| crystal | case | functional | remark | smallest bond length d(Cu–Cu) [Å] | longest Cu–Cu bond [Å] | bond length between surface Cu and adsorbate N [Å] |
|---|---|---|---|---|---|---|
| uncovered (111) face of copper | surface Cu atom (bonded to 9 Cu, and to N of the adsorbate; 0.1 Å above the adsorbate-free surface's top heavy atom; one of 2 alike) beside the adsorbed product of the step N2H4 → NHNH2* + H* (N2H4 dissociates at a bond to H), coverage 1.14 per nm² | r2SCAN+rVV10 | the product may have lower forms | 2.45 | 2.71 | 2.05 |